Calculations on Y4Po3Te [Pm-3m] with PBEsol yield a mean atomic volume of 29.9 Å3/atom.
Calculations on C7H8N4S [P21] (at 1 GPa) with GW (G0W0@r2SCAN) yield a theoretical E_gap of 4.62 eV.
Calculations on Sc5AsBi4 [Immm] with PBEsol yield a mean density of states in a window of roughly ±0.2 eV centred on E_F of 0.228 states/eV per atom.
Calculations on DyCu3B2 [P6/mmm] with PBEsol+U yield a magnetization M of 0.90 μB per atom.
With MACE-MPA-0 (machine-learned potential), we obtain for Sr4MgO5 [I4/m] (remark: without LO-TO splitting) a maximum zone-center phonon frequency (no LO-TO splitting) of 393 cm-1.
With HSE06, we obtain for SnHgS2 [P3m1] a theoretical E_gap of 0.56 eV.
Calculations on CsNaCd2P2 [P4mm] with MACE-MPA-0 (machine-learned potential) (remark: without LO-TO splitting) yield a maximum zone-center phonon frequency (no LO-TO splitting) of 230 cm-1.
Calculations on Pt2NiAl3 [Ibam] with TM (remark: doubtful: it includes the strain energy of another functional's geometry) yield an energy difference ΔE with respect to the P-4m2 ordered configuration of 11.72 meV per atom.